We ran r²SCAN+rVV10 on a freestanding (1̄11)-oriented monoclinic ZrO₂ (P21/c) thin film with a thickness of 8 cation layers (4 H₂O adsorbed on each surface per 44 Å² cell) (remark: not checked against measurements; some molecules are loosely bound and turn easily; sensitive to the arrangement of H) and found that its magnitude of the vacuum-level step across the film is 0.06 eV and its change in ionization potential relative to the bare film (from the bulk VBM, averaged over both surfaces) is -1.56 eV.